- a-Ge13As27Se52S8 (at.%): r2SCAN with HSE06's shift (remark: a learned potential made the glass; this method failed a lab check: Tauc gap, between like materials) calculated band gap energy by the Tauc method 1.66 eV
- a-Ge29Si10Te9.2Se51.9 (at.%): a learned potential mass density (ρ) 4.190 g/cm3, atomic number density ρ_0 32.98 atoms/nm³, mean coordination number (MCN) 2.774
- a-(SiO2)0.78(B2O3)0.146(Al2O3)0.043(P2O5)0.03: r²SCAN (remark: a learned potential made the glass) total dielectric constant (electronic + ionic) 3.87
- amorphous Sb29Ge22Se49: r2SCAN with HSE06's shift (remark: a learned potential made the glass; this method failed a lab check: Tauc gap, between like materials) calculated band gap energy by the Tauc method 0.881 eV
- a-(HfO2)0.77(TiO2)0.23: r²SCAN (remark: a learned potential made the glass) total dielectric constant (electronic + ionic) 21.7
- a-(La2O3)0.67(Y2O3)0.165(BaO)0.165: r2SCAN+rVV10 (remark: a learned potential made the glass) mass density (ρ) 5.914 g/cm3, tensile modulus 72.7 GPa, cation coordination number (mean) 6.10, avg. bond length 2.446 Å, ΔE_f -3.59 eV atom⁻¹
- amorphous Si50Y24B18Al8 oxide: r²SCAN (remark: a learned potential made the glass) total dielectric constant (electronic + ionic) 7.04
- a-As40Se10S50 (at.%): r2SCAN with HSE06's shift (remark: a learned potential made the glass) refractive index at a wavelength of 1550 nm 2.552
- amorphous In94Mg6 oxide: r2SCAN+rVV10 (remark: a learned potential made the glass) mass density (ρ) 6.671 g/cm3, tensile modulus 112 GPa, cation coordination number (mean) 5.55, avg. bond length 2.156 Å, ΔE_f -1.83 eV atom⁻¹
- a-(Ta2O5)0.575(Al2O3)0.311(TiO2)0.113: r2SCAN with HSE06's shift (remark: a learned potential made the glass) calculated band gap energy by the Tauc method 4.69 eV, refractive index at a wavelength of 633 nm 1.996
- a-(HfO2)0.556(SiO2)0.333(La2O3)0.111: r2SCAN with HSE06's shift (remark: a learned potential made the glass) calculated band gap energy by the Tauc method 5.90 eV, refractive index at a wavelength of 633 nm 1.910
- a-Ge16Sb18Te11Se55 (at.%): r2SCAN with HSE06's shift (remark: a learned potential made the glass; this method failed a lab check: Tauc gap, between like materials) calculated band gap energy by the Tauc method 1.44 eV
- a-Ge26As24Se50 (at.%): r2SCAN+D3 (remark: a learned potential made the glass) formation energy E_f -0.0906 eV atom⁻¹
- a-(Ta2O5)0.92(Sc2O3)0.08: r²SCAN (remark: a learned potential made the glass) total dielectric constant (electronic + ionic) 18.0
- a-La0.51Al0.34Zr0.15O1.225N0.233: r2SCAN with HSE06's shift (remark: a learned potential made the glass) calculated band gap energy by the Tauc method 3.91 eV, refractive index at a wavelength of 633 nm 2.057
- a-(HfO2)0.63(Al2O3)0.301(Ta2O5)0.068: r²SCAN (remark: a learned potential made the glass) total dielectric constant (electronic + ionic) 13.9